Calculations on CaMn3O(PO4)3 (P21/m) with r2SCAN+U yield a C46 of 2.8 GPa.
Calculations on triclinic C10H10Br4I2N2O2U (P-1) with r2SCAN+rVV10 yield a modulus of the iodine nuclear quadrupole coupling e²Qq/h of 1987 MHz and a highest ν_NQR(I) of 591 MHz.